SiH₂OH* → SiHOH* + H* on Mo(111); r2SCAN+rVV10//rev-vdW-DF2 (remark: the same calculation in rev-vdW-DF2 missed its lab check); forward activation barrier from the adsorbed reactant 0.23 eV
reaction Ru(Me-amd)2(CO)* → Ru(Me-amd)(CO)* + Me-amd* on Ru(10-15), Me-amd: N,N'-dimethylacetamidinate; RPBE//rev-vdW-DF2 (remark: the barrier may be too low, as DFT didn't follow the whole path; the top lies below the separated reactants or products); forward activation barrier from the adsorbed reactant -0.10 eV